First-principles data

[transition-state theory on optB88-vdW//r²SCAN+rVV10] bare tungsten(110), reaction [C6H6N]* + MoF6 → F* + [C6H6N]MoF5* at a full inhibitor layer of aniline (bound by aniline → C6H6N* + ½ H2; 2.7 per nm²), surface cell area 1.48 nm², p = 10 Pa (remark: not checked against measurements; an unconfirmed saddle; the product can fall back, so it assumes a further step that takes 1 s; with estimated vibrations): lg(r_net / s⁻¹) per site, competing pathways excluded, T = 250 °C = -3.4, lg(r_net / s⁻¹) per site, competing pathways excluded, T = 400 °C = -2.7, lg(r_net / s⁻¹) per site, competing pathways excluded, T = 550 °C = -2.5
[transition-state theory on r²SCAN+rVV10] amorphous Al₂O₃ with 7.2×10¹⁴ OH/cm², reaction O-H* + MoCl5 → O-MoCl4* + HCl at a full inhibitor layer of octylphosphonic acid (bound by OctPO3H2 → OctPO3H2*; 4.5 per nm²), surface cell area 1.11 nm², p = 10 Pa (remark: not checked against measurements; from a constrained structure, not a true saddle; one patch of a glass that a learned potential made; the final products' energy is unknown; the reference layer relaxed to a lower form; the slab has a lower form; with estimated vibrations): lg(r_net / s⁻¹) per site, competing pathways excluded, T = 250 °C = -45.6, lg(r_net / s⁻¹) per site, competing pathways excluded, T = 400 °C = -35.9, lg(r_net / s⁻¹) per site, competing pathways excluded, T = 550 °C = -29.8
[transition-state theory on r²SCAN+rVV10] (OH + H)/Si(100)-(2×1) (1 OH and 1 H per dimer, all OH on the same side of the row), reaction Si-H* + MoCl5 → Si-Cl* + MoHCl4 at a full inhibitor layer of (dimethylamino)trimethylsilane (bound by SiMe3(NMe2) + H* → SiC3H9* + C2H7N; 3.4 per nm²), less one molecule per cell,, surface cell area 1.18 nm², p = 10 Pa (remark: not checked against measurements; an electron may have moved between the precursor and the surface; an unconfirmed saddle; with estimated vibrations): lg(r_net / s⁻¹) per site, competing pathways excluded, T = 250 °C = -4.0, lg(r_net / s⁻¹) per site, competing pathways excluded, T = 400 °C = -3.2, lg(r_net / s⁻¹) per site, competing pathways excluded, T = 550 °C = -2.6
[transition-state theory on ωB97M-V//r²SCAN+rVV10] Si0.5Ge0.5(100)-(2×1), with one H on each dimer atom, reaction Ge-H* + Hf(NEtMe)4 → Ge-Hf(NEtMe)3* + HNEtMe (Hf(NEtMe)4 = tetrakis(ethylmethylamido)hafnium), 1.22 nm² cell, gas at 10 Pa (remark: r2SCAN+rVV10 missed its lab check on sticking probabilities; crowded by its periodic images; one random arrangement of the alloy): lg(r_net / s⁻¹) per site, competing pathways excluded, T = 150 °C = 1.8, lg(r_net / s⁻¹) per site, competing pathways excluded, T = 250 °C = 1.0, lg(r_net / s⁻¹) per site, competing pathways excluded, T = 350 °C = 0.4, lg(r_net / s⁻¹) per site, competing pathways excluded, T = 450 °C = 0.0
[transition-state theory on ωB97M-V//r²SCAN+rVV10] amorphous HfO₂ with 6.7×10¹⁴ OH/cm², reaction [C6H6N]* + Hf(OiPr)4 → OiPr* + [C6H6N]Hf(OiPr)3 (Hf(OiPr)4 = tetraisopropoxohafnium) at a full inhibitor layer of aniline (bound by aniline + OH* → C6H6N* + H2O; 4.2 per nm²), surface cell area 1.19 nm², p = 10 Pa (remark: not checked against measurements; crowded by its periodic images; from a constrained structure, not a true saddle; one patch of a glass that a learned potential made; the separated products may be too high; with estimated vibrations): lg(r_net / s⁻¹) per site, competing pathways excluded, T = 150 °C = -6.9, lg(r_net / s⁻¹) per site, competing pathways excluded, T = 250 °C = -6.6, lg(r_net / s⁻¹) per site, competing pathways excluded, T = 350 °C = -6.3
[transition-state theory on optB88-vdW//r²SCAN+rVV10] Ge(100)-(2×1):H with one H per dimer atom, reaction Ru(tmm)(CO)3 → Ru(tmm)(CO)2* + CO (Ru(tmm)(CO)3 = tricarbonyl(trimethylenemethane)ruthenium), surface cell area 1.28 nm², p = 10 Pa (remark: r2SCAN+rVV10 missed its lab check on sticking probabilities; with estimated vibrations): lg(r_net / s⁻¹) per site, competing pathways excluded, T = 150 °C = -11.4, lg(r_net / s⁻¹) per site, competing pathways excluded, T = 250 °C = -9.1, lg(r_net / s⁻¹) per site, competing pathways excluded, T = 350 °C = -7.5, lg(r_net / s⁻¹) per site, competing pathways excluded, T = 450 °C = -6.3
[transition-state theory on rev-vdW-DF2//r²SCAN+rVV10] model ruthenium native oxide, disordered RuO₂ on Ru(0001), OH density 3.8 per nm², reaction HfCpCl3 → Hf(C5H5)Cl2* + Cl* (HfCpCl3 = trichloro(cyclopentadienyl)hafnium), surface cell area 1.57 nm², p = 10 Pa (remark: this method missed its lab check on sticking probabilities; a structure isn't fully relaxed; an unconfirmed saddle; includes a change of the surface's moments; its electronic state is in doubt; one patch of a glass that a learned potential made; the product can fall back, so it assumes a further step that takes 1 s; with estimated vibrations): lg(r_net / s⁻¹) per site, competing pathways excluded, T = 150 °C = 2.5, lg(r_net / s⁻¹) per site, competing pathways excluded, T = 250 °C = 1.2, lg(r_net / s⁻¹) per site, competing pathways excluded, T = 350 °C = -1.4, lg(r_net / s⁻¹) per site, competing pathways excluded, T = 450 °C = -3.3
[transition-state theory on rev-vdW-DF2//r²SCAN+rVV10] amorphous TiO₂ surface with 4.1 OH per nm², after ligand-exchange chemisorption O-H* + Ru(dmpd)2 → O-Ru(dmpd)* + Hdmpd, reaction Ru(dmpd)* + H2 → RuH(dmpd)* + H* (with that H on an atom that held the fragment), surface cell area 1.46 nm², p = 10 Pa (remark: not checked against measurements; one patch of a glass that a learned potential made; the precursor's own reaction is doubtful; the product can fall back, so it assumes a further step that takes 1 s): lg(r_net / s⁻¹) per site, competing pathways excluded, T = 150 °C = -6.1, lg(r_net / s⁻¹) per site, competing pathways excluded, T = 250 °C = -7.0, lg(r_net / s⁻¹) per site, competing pathways excluded, T = 350 °C = -7.5, lg(r_net / s⁻¹) per site, competing pathways excluded, T = 450 °C = -7.9
[transition-state theory on HSE06-D3(BJ)//r²SCAN+rVV10] CpCo(CO)2-exposed amorphous SiO₂ (4.1 OH·nm⁻²) carrying O-Co(CO)₂* from reaction with O-H*, with CpH released, reaction Co(CO)2* + H2 → CoH(CO)2* + H* (with that H on an atom that held the fragment), surface cell area 1.45 nm², p = 10 Pa (remark: not checked against measurements; a higher saddle may lie on the way; a lower path may exist; one patch of a glass that a learned potential made; other bonds change too; the precursor's own reaction is doubtful; the product can fall back, so it assumes a further step that takes 1 s; the slab has a lower form; with estimated vibrations): lg(r_net / s⁻¹) per site, competing pathways excluded, T = 150 °C = -13.4, lg(r_net / s⁻¹) per site, competing pathways excluded, T = 250 °C = -12.8, lg(r_net / s⁻¹) per site, competing pathways excluded, T = 350 °C = -12.4, lg(r_net / s⁻¹) per site, competing pathways excluded, T = 450 °C = -12.1
[transition-state theory on rev-vdW-DF2//r²SCAN+rVV10] pristine NiAl(110), reaction Ru(EtCp)2 → Ru(EtCp)* + EtCp* (Ru(EtCp)2 = bis(ethylcyclopentadienyl)ruthenium), surface cell area 0.92 nm², p = 10 Pa (remark: this method missed its lab check on sticking probabilities; a lower path may exist; crowded by its periodic images; the product can fall back, so it assumes a further step that takes 1 s; with estimated vibrations): lg(r_net / s⁻¹) per site, competing pathways excluded, T = 150 °C = -12.4, lg(r_net / s⁻¹) per site, competing pathways excluded, T = 250 °C = -11.0, lg(r_net / s⁻¹) per site, competing pathways excluded, T = 350 °C = -11.3, lg(r_net / s⁻¹) per site, competing pathways excluded, T = 450 °C = -11.6
[transition-state theory on optB88-vdW//r²SCAN+rVV10] bare TiN(100), reaction MoO2(acac)2 → C10H13MoO6* + H* (by C-H scission, on the surface's metal atoms; MoO2(acac)2 = bis(acetylacetonato)dioxomolybdenum), 1.78 nm² cell, gas at 10 Pa (remark: r2SCAN+rVV10 missed its lab check on sticking probabilities; assumes that the H is carried off; crowded by its periodic images; the adsorbed molecule has a nearly broken bond; with estimated vibrations): lg(r_net / s⁻¹) per site, competing pathways excluded, T = 150 °C = -0.3, lg(r_net / s⁻¹) per site, competing pathways excluded, T = 250 °C = 2.1, lg(r_net / s⁻¹) per site, competing pathways excluded, T = 350 °C = 3.5, lg(r_net / s⁻¹) per site, competing pathways excluded, T = 450 °C = 4.0
[transition-state theory on optB88-vdW//r²SCAN+rVV10] bare copper(111), reaction [C4H9S]* + Hf(OiPr)4 → OiPr* + [C4H9S]Hf(OiPr)3 (Hf(OiPr)4 = tetraisopropoxohafnium) at a full inhibitor layer of butanethiol (bound by BuSH → C4H9S* + ½ H2; 6.1 per nm²), less one molecule per cell,, surface cell area 1.48 nm², p = 10 Pa (remark: not checked against measurements; a higher saddle may lie on the way; a surface atom is drawn up, over an unknown barrier; an inhibitor lifts off the surface, over an unknown barrier; from a constrained structure, not a true saddle; the separated products may be too high; the true top may be higher; with estimated vibrations): lg(r_net / s⁻¹) per site, competing pathways excluded, T = 150 °C = -19.2, lg(r_net / s⁻¹) per site, competing pathways excluded, T = 250 °C = -15.9, lg(r_net / s⁻¹) per site, competing pathways excluded, T = 350 °C = -13.8
[transition-state theory on optB88-vdW//r²SCAN+rVV10] amorphous Si₃N₄ surface with 4.3 NH₂ nm⁻² and 4.3 NH nm⁻², reaction [C6H5O]* + HfCl4 → Cl* + [C6H5O]HfCl3 at a full inhibitor layer of phenol (bound by phenol → C6H5O* + H*; 1.7 per nm²), surface cell area 1.16 nm², p = 10 Pa (remark: not checked against measurements; its edge-sharing tetrahedra may be unusually reactive; one patch of a glass that a learned potential made; the slab has a lower form; with estimated vibrations): lg(r_net / s⁻¹) per site, competing pathways excluded, T = 150 °C = -11.4, lg(r_net / s⁻¹) per site, competing pathways excluded, T = 250 °C = -6.7, lg(r_net / s⁻¹) per site, competing pathways excluded, T = 350 °C = -3.5
[transition-state theory on optB88-vdW//r²SCAN+rVV10] bare cubic TaN(100), distorted, reaction [C2H5O]* + HfCl4 → Cl* + [C2H5O]HfCl3 at a full inhibitor layer of ethanol (bound by EtOH → C2H5O* + ½ H2; 7.8 per nm²), less one molecule per cell,, surface cell area 1.54 nm², p = 10 Pa (remark: not checked against measurements; a higher saddle may lie on the way; an unconfirmed saddle; in the adsorbed product the ligand only bridges to the surface; its electronic state is in doubt; the ideal slab's distortion is peculiar to this cell; with estimated vibrations): lg(r_net / s⁻¹) per site, competing pathways excluded, T = 150 °C = -27.0, lg(r_net / s⁻¹) per site, competing pathways excluded, T = 250 °C = -22.0, lg(r_net / s⁻¹) per site, competing pathways excluded, T = 350 °C = -18.6
[transition-state theory on r²SCAN+rVV10] bare Ru(0001), reaction MeSO3H → CH3O3S* + H* (by C-H scission; MeSO3H = methanesulfonic acid), 1.01 nm² cell, gas at 10 Pa (remark: this method missed its lab check on sticking probabilities; a lower, reacted state exists; assumes that the H is carried off; with estimated vibrations): lg(r_net / s⁻¹) per site, competing pathways excluded, T = 150 °C = 4.4, lg(r_net / s⁻¹) per site, competing pathways excluded, T = 250 °C = 4.4, lg(r_net / s⁻¹) per site, competing pathways excluded, T = 350 °C = 4.3, lg(r_net / s⁻¹) per site, competing pathways excluded, T = 450 °C = 4.0
[transition-state theory on rev-vdW-DF2//r²SCAN+rVV10] bare β-Mo2N(001), reaction SiMe3(NMe2) → C5H14NSi* + H* (by C-H scission, on the surface's metal atoms; SiMe3(NMe2) = (dimethylamino)trimethylsilane), 1.44 nm² cell, gas at 10 Pa (remark: this method missed its lab check on sticking probabilities; assumes that the H is carried off; its electronic state is in doubt; r2SCAN+rVV10's magnetism here may be an artefact; the slab has a lower form): lg(r_net / s⁻¹) per site, competing pathways excluded, T = 150 °C = 4.4, lg(r_net / s⁻¹) per site, competing pathways excluded, T = 250 °C = 4.3, lg(r_net / s⁻¹) per site, competing pathways excluded, T = 350 °C = 3.8, lg(r_net / s⁻¹) per site, competing pathways excluded, T = 450 °C = 3.0
[transition-state theory on optB88-vdW//r²SCAN+rVV10] amorphous MoO₃ with 4.1 × 10¹⁴ OH/cm² (model of Mo native oxide), reaction Ru(tmm)(CO)3 → Ru(tmm)(CO)2* + CO (Ru(tmm)(CO)3 = tricarbonyl(trimethylenemethane)ruthenium) at a full inhibitor layer of (dimethylamino)trimethylsilane (bound by SiMe3(NMe2) + H* → SiC3H9* + C2H7N; 2.7 per nm²), less one molecule per cell,, surface cell area 1.46 nm², p = 10 Pa (remark: not checked against measurements; a structure isn't fully relaxed; from a constrained structure, not a true saddle; one patch of a glass that a learned potential made; with estimated vibrations): lg(r_net / s⁻¹) per site, competing pathways excluded, T = 250 °C = -7.4, lg(r_net / s⁻¹) per site, competing pathways excluded, T = 350 °C = -6.2
[transition-state theory on r²SCAN+rVV10] bare molybdenum(110), reaction Si(OH)(OtBu)3 → Si(OH)(OtBu)2* + OtBu* (Si(OH)(OtBu)3 = tris(tert-butoxy)(hydroxy)silane) at a full inhibitor layer of butanethiol (bound by BuSH → C4H9S* + ½ H2; 5.9 per nm²), surface cell area 1.54 nm², p = 10 Pa (remark: not checked against measurements; a structure isn't fully relaxed; a surface atom is drawn up, over an unknown barrier; from a constrained structure, not a true saddle; the final products' energy is unknown; with estimated vibrations): lg(r_net / s⁻¹) per site, competing pathways excluded, T = 150 °C = -121.4, lg(r_net / s⁻¹) per site, competing pathways excluded, T = 250 °C = -98.9, lg(r_net / s⁻¹) per site, competing pathways excluded, T = 350 °C = -83.7
[transition-state theory on rev-vdW-DF2//r²SCAN+rVV10] bare platinum(111), reaction Hf(NMe2)4 → C8H23HfN4* + H* (by C-H scission; Hf(NMe2)4 = tetrakis(dimethylamido)hafnium) at a full inhibitor layer of pyridine (bound by pyridine → C5H4N* + ½ H2; 4.2 per nm²), less one molecule per cell,, surface cell area 1.67 nm², p = 10 Pa (remark: not checked against measurements; assumes that the H is carried off; with estimated vibrations): lg(r_net / s⁻¹) per site, competing pathways excluded, T = 150 °C = -9.1, lg(r_net / s⁻¹) per site, competing pathways excluded, T = 250 °C = -8.6, lg(r_net / s⁻¹) per site, competing pathways excluded, T = 350 °C = -8.1
[transition-state theory on r²SCAN+rVV10] amorphous WO₃ with 4.1 OH/nm² (model of the native oxide on W), reaction O-H* + Ru(PhEt)(Et-chd) → O-Ru(PhEt)(Et-chd·H)* (Ru(PhEt)(Et-chd) = (1-ethyl-1,4-cyclohexadiene)(ethylbenzene)ruthenium), surface cell area 1.46 nm², p = 10 Pa (remark: this method missed its lab check on sticking probabilities; a higher saddle may lie on the way; a lower path may exist; an electron probably moves on adsorption; an upper limit; crowded by its periodic images; one patch of a glass that a learned potential made; the adsorbed molecule is an ion; the product can fall back, so it assumes a further step that takes 1 s; with estimated vibrations): lg(r_net / s⁻¹) per site, competing pathways excluded, T = 150 °C = -2.9, lg(r_net / s⁻¹) per site, competing pathways excluded, T = 250 °C = -2.7, lg(r_net / s⁻¹) per site, competing pathways excluded, T = 350 °C = -2.7, lg(r_net / s⁻¹) per site, competing pathways excluded, T = 450 °C = -4.0
[transition-state theory on rev-vdW-DF2//r²SCAN+rVV10] NiSi(010) (bare, space group Pnma, shortest axis b), reaction Ru(EtCp)2 → Ru(EtCp)* + EtCp* (Ru(EtCp)2 = bis(ethylcyclopentadienyl)ruthenium) at a full inhibitor layer of (dimethylamino)trimethylsilane (bound by SiMe3(NMe2) → SiC5H14N* + ½ H2; 0.9 per nm²), surface cell area 1.13 nm², p = 10 Pa (remark: not checked against measurements; from a constrained structure, not a true saddle; the slab has a lower form; with estimated vibrations): lg(r_net / s⁻¹) per site, competing pathways excluded, T = 150 °C = -13.0, lg(r_net / s⁻¹) per site, competing pathways excluded, T = 250 °C = -10.8, lg(r_net / s⁻¹) per site, competing pathways excluded, T = 350 °C = -9.3
[transition-state theory on rev-vdW-DF2//r²SCAN+rVV10] wurtzite CoO(0001) with 5.7 bridging OH per nm² (a model of cobalt's native oxide), reaction O-H* + Mo(C6H6)2 → O-Mo(C6H6)(C6H6·H)*, 1.40 nm² cell, gas at 10 Pa (remark: this method missed its lab check on sticking probabilities; a lower path may exist; a structure isn't fully relaxed; the product can fall back, so it assumes a further step that takes 1 s; this method nearly closes the oxide's gap; with estimated vibrations): lg(r_net / s⁻¹) per site, competing pathways excluded, T = 150 °C = -12.1, lg(r_net / s⁻¹) per site, competing pathways excluded, T = 250 °C = -12.2, lg(r_net / s⁻¹) per site, competing pathways excluded, T = 350 °C = -12.3, lg(r_net / s⁻¹) per site, competing pathways excluded, T = 450 °C = -12.4